DFT results

Li4CoF6 (Cmcm); r2SCAN+U; effective electron mass in the a direction 18 mₑ
KAgMgS2 (P2/c); r2SCAN+rVV10; NN Ag–S separation 2.35 Å; NN Mg–S separation 2.46 Å; NN K–S separation 3.31 Å
In2TeSe (I41/amd); r2SCAN+rVV10; Im ε_inter at ħω = 3 eV 24; Im ε_inter at ħω = 5 eV 7.7
KLi6IrO6 (R-3m); r²SCAN; magnitude of the Li quadrupole coupling constant 0.184 MHz; Li NQR frequency ν_NQR (highest line) 0.094 MHz; electric field gradient V_zz at O 9.41 ×10²¹ V/m²; EFG asymmetry parameter η at the O site 0.42; magnitude of the O quadrupole coupling constant 5.83 MHz; O NQR frequency ν_NQR (highest line) 1.69 MHz
Mg8NiAg2 (C2/m); r²SCAN; optical absorption per unit volume of a small spherical particle in water between 400 and 700 nm 11 μm²/μm³; optical absorption per unit volume of a small spherical particle in water between 700 and 1350 nm 3.7 μm²/μm³
SiO2 (C2/m); r2SCAN + SOC; valence-band spin splitting 0.00 meV; linear-in-k valence-band spin-splitting parameter 0.00 eV Å; spin splitting of the conduction band 0.00 meV; conduction-band spin-splitting coefficient α 0.00 eV Å
Pt5Cu3 (P1); r²SCAN; real dielectric function ε_1(633 nm) -17; imaginary part of the dielectric function at 633 nm 24
Ca3Al3TaSi2O14 (P321); GW (G₀W₀@r2SCAN); theoretical band gap 7.62 eV
KCuTiTeSe2 (Cmcm); r2SCAN+rVV10; electric field gradient V_zz at K -1.03 ×10²¹ V/m²; EFG asymmetry parameter η at the K site 0.32; magnitude of the K quadrupole coupling constant 1.50 MHz; K NQR frequency ν_NQR (highest line) 0.763 MHz; electric field gradient V_zz at Cu -1.56 ×10²¹ V/m²; EFG asymmetry parameter η at the Cu site 0.90
kröhnkite-type Na2Mn(SO4)2·2H2O; r2SCAN+U; effective mass of electrons 0.54 mₑ
La2CuGe (P21/m); r²SCAN; net magnetic moment μ 0.00 μB/atom
Li2B2Se5 (C2/c); r2SCAN shifted to the HSE06 gap; theoretical offset of the absorption onset above the band gap 0.30 eV; photon energy hν at the 10 per micron onset of direct absorption 3.16 eV; direct-transition absorption coefficient α(589 nm) 0.00 per μm; photovoltaic efficiency limit of a 0.5 μm film from direct optical transitions 6.2 %
Ti2Fe3Sb2 (R3m), 121Sb Mössbauer effect; r²SCAN; mean IS (vs. InSb) 3.51 mm/s
NbRh2Ir (P4/mmm); r²SCAN; average Nb Bader charge 1.57 e; average Rh Bader charge -0.40 e; average Ir Bader charge -0.77 e
Li3Ce2ScSe6 (C2/m); r²SCAN; NN Li–Se separation 2.71 Å; NN Sc–Se separation 2.75 Å; NN Ce–Se separation 2.95 Å
Ba8Au2Sb (Cm); r²SCAN; Sb 5p orbital occupancy per atom 5.0; occupied Sb 5p band centre relative to E_F -2.14 eV
Bi4Te3S3 (R3m); r2SCAN+rVV10; m_e* (DOS) 0.34 mₑ; N_c at 300 K 5.1e+18 cm^-3; energy offset of the second conduction band from the first 0.63 eV; effective mass of a hole (m*_h) 0.90 mₑ; hole density-of-states effective mass 2.0 mₑ; N_v at 300 K 7.1e+19 cm^-3
Y2Al (I4/mmm); r²SCAN; Y 4d orbital occupancy per atom 2.1; occupied Y 4d band centre relative to E_F -1.24 eV; Al 3p orbital occupancy per atom 2.3; occupied Al 3p band centre relative to E_F -1.87 eV
C11H6Cl2FN (P-1); r2SCAN+rVV10; C 2p orbital occupancy per atom 2.7; occupied C 2p band centre relative to the VBM -4.98 eV; H 1s orbital occupancy per atom 0.7; occupied H 1s band centre relative to the VBM -5.87 eV; N 2p orbital occupancy per atom 3.6; occupied N 2p band centre relative to the VBM -3.81 eV
Pt3Si (I4/mcm); r²SCAN; Pt 5d orbital occupancy per atom 9.0; occupied Pt 5d band centre relative to E_F -3.91 eV; Si 3p orbital occupancy per atom 2.6; occupied Si 3p band centre relative to E_F -5.86 eV
cubic NbC; r²SCAN; CIE L* 71; CIELAB a* 1; colour coordinate b* 10; C* value in CIELAB color space 10
AgRhF4 (P21/c); r2SCAN shifted to the HSE06 gap; theoretical offset of the absorption onset above the band gap 0.55 eV; photon energy hν at the 10 per micron onset of direct absorption 3.08 eV; direct-transition absorption coefficient α(589 nm) 0.00 per μm; photovoltaic efficiency limit of a 0.5 μm film from direct optical transitions 7.6 %
HfZrFeNi (F-43m); r²SCAN; average Hf Bader charge 1.29 e; average Zr Bader charge 1.35 e; average Fe Bader charge -1.28 e; average Ni Bader charge -1.36 e
Fr2NbBr4Cl2 (I4/mmm); r2SCAN+rVV10; electric field gradient V_zz at Br 18.3 ×10²¹ V/m²; EFG asymmetry parameter η at the Br site 0.49; magnitude of the Br quadrupole coupling constant 136 MHz; Br NQR frequency ν_NQR (highest line) 70.9 MHz; electric field gradient V_zz at Cl 5.72 ×10²¹ V/m²; EFG asymmetry parameter η at the Cl site 0.00